Crystal & Space group & System & Theory & Remark & Result \\
\hline
tin adatom on palladium (111) & - & - & transition-state theory on PBEsol & the same calculation in r2SCAN+rVV10 missed its lab check on barriers & Γ_hop per path in the easiest direction at 25 °C 8.7e+09 s⁻¹; Γ_hop per path in the easiest direction at 100 °C 2.5e+10 s⁻¹; Γ_hop per path in the easiest direction at 250 °C 8.6e+10 s⁻¹ \\
[Cu(C4H5NO4)(H2O)2] (solvent: water) & - & square pyramidal, doublet, ligand bound by 1 amine N and 2 carboxyl O; ligand, in any protonation state: L-aspartate & B3LYP-D4/C-PCM with no outer waters & - & shortest Cu–O bond distance to the ligand's carboxyl O 1.954 angstrom; maximum bond length d(Cu–O) to the ligand's carboxyl oxygen 1.999 angstrom; Cu-N(amino) bond length 2.211 angstrom; shortest Cu–O(water) distance 2.031 angstrom; longest Cu–OH2 bond length 2.050 angstrom \\
Al(CH3CH(CH2)CH3)Cl2 adsorbate on RuAl(110) with mixed Al/Ru termination & - & - & rev-vdW-DF2 & - & change in zero-point energy upon adsorption -0.03 eV; Bader charge on the adsorbate (net) -0.12 e; adsorbate-induced work function change, one adsorbate per 1.01 nm² -0.19 eV; largest harmonic frequency of the adsorbed species 2999 cm-1 \\
Al(CH3)2Cl* → Al(CH3)Cl* + CH3* on the (110) face of NiAl, Al/Ni-terminated, with 2.4 acac nm⁻² preadsorbed & - & 1.64 nm² cell, acac: acetylacetonate & rev-vdW-DF2 & this method missed its lab check on clean surfaces' barriers; the saddle has no imaginary mode on a rigid slab; the clean surface's cell may differ in width & ΔE_TS relative to the clean surface (gas-phase reference for both) 0.32 eV \\
BAs & F-43m & N_As at the As core of the 30° Shockley partial dislocation, Burgers vector 1/6⟨112⟩, line along ⟨110⟩, glide plane (111), core structure: glide set, with its core atoms paired along the line, one defect per 13.5 Å of line & DFT-r2SCAN & this method missed its lab check in Si & dislocation binding energy of the defect with charge 0, positive if attractive 0.82 eV \\
Co & Fm-3m & suspended (110)-oriented film, 1.84 nm in thickness,, 15-atomic-layer film with current flowing along [001] at 300 K & RPBE on rescaled PBEsol geometries & not checked against measurements; a lower magnetic state may have been missed & ballistic conductance per unit width at E − E_F = -0.2 eV 28.5 G₀/nm; ballistic conductance per unit width at E − E_F = -0.1 eV 30.1 G₀/nm; ballistic conductance per unit width at E − E_F = +0.1 eV 32.9 G₀/nm; ballistic conductance per unit width at E − E_F = +0.2 eV 33.0 G₀/nm \\
otherwise H-passivated (110) surface of Si & - & gain peak (mostly the Si-H stretch of SiH bonded to three Si; the higher in wavenumber of 2 such) in the infrared difference spectrum (after less before, reacting groups only, field normal to the surface, 20 cm-1 line width) of the step SiCl4(g) → SiCl3* + Cl* (at two bonded surface atoms (bare Si and bare Si)), 1.3 nm² per periodic cell & r2SCAN+rVV10 & not checked against measurements; the product may have lower forms & IR intensity gain per cell, expressed as a single line of equal peak height 1.7 km/mol \\
rutile (TiO2) & - & platinum substituting for titanium, net spin moment: 0 μB for charge 0, 1 μB for charge -1 & DFT-HSE06 & depends on the cell's size; the host also self-traps holes; such values missed their lab check & emission FWHM at 0 K for hole capture in charge state -1 0.49 eV \\
a Si dangling bond (backed by three O) near the interface of SiO2 on Si(001) (model 4) & - & 3.3 Å into the amorphous SiO2 from interface 1, total charge 0, reaction: Si• + H2O → Si-OH + H & r2SCAN + harmonic transition-state theory & one path at one site in one model; the bonds that change differ from those named; a higher saddle may be missing; only one step of a longer route, starting from an intermediate; only H's modes are counted; no tunnelling; not checked against measurements & ratio of reverse rate constants for H and D, k_r(H)/k_r(D), at 125 °C 1.4; ratio of reverse rate constants for H and D, k_r(H)/k_r(D), at 400 °C 1.4 \\
aqueous cleavage of the Si-O bond of Si(OSiH3)2(SiH3)-OSiH3 (a cluster model of silicon's native oxide) by H3PO4 & - & associative pathway, 3 additional explicit waters, etchant concentration 1 mol/L & B3LYP-D4/C-PCM & this method missed its lab check & free energy difference at 25 °C between the two points that fix the ωB97M-V barrier (upper minus lower) 77.9 kJ/mol \\
bond scission in Mo(C6H6)(CO)3* to give Mo(C6H6)(CO)2* and CO* on Mo(110) with a pre-existing NH adlayer of density 9.1 nm⁻² & - & slab cell with a surface area of 1.75 nm² & optB88-vdW//rev-vdW-DF2 & the same calculation in rev-vdW-DF2 missed its lab check on clean surfaces' barriers; the layer rearranges into a lower form than its reference; the barrier may be too high, as the path starts above the reactants' lowest state; counts from the reactant's rearranged layer; the top may be too high, as its layer is in a higher form than the reactant's & energy barrier for the surface reaction from the adsorbed initial state 1.20 eV \\
an O vacancy with added N near the interface of amorphous HfO2 on amorphous In3GaZn2O8 & - & 0.5 Å into the amorphous In3GaZn2O8 from interface 1 & DFT-HSE06 & one site in one model; a metastable level; the glass itself may hold the carrier; the passivant doesn't stay bonded at the defect; the defect moves or rebonds away from this site; includes a wider rearrangement of the stack; its depth differs with its charge; this method missed its lab check & thermodynamic transition level ε(+4/+3) relative to the valence band maximum of amorphous In3GaZn2O8 1.47 eV \\